{"formula": "amorphous HfO2 with 6.7 F per nm²", "case": "surface Hf atom (bonded to 4 O and 2 F, and to F of the adsorbate; 3.4 Å below the adsorbate-free surface's top heavy atom) beside intact adsorbed WF6, coverage 0.84 per nm²", "xc": "PBEsol ΔSCF on r2SCAN+rVV10 geometries", "remark": "its lab check passed, but had no case like this; one small patch, and a learned potential made the glass; the surface is metastable, as it has a lower form; its calibration, in a metal, may not carry over; a bond of the surface opens; less sure for a transition metal in a compound", "EB(Hf 4f7/2) (adsorbate-free surface E_vac = 0, calibrated to one experimental line) [eV]": 22.39}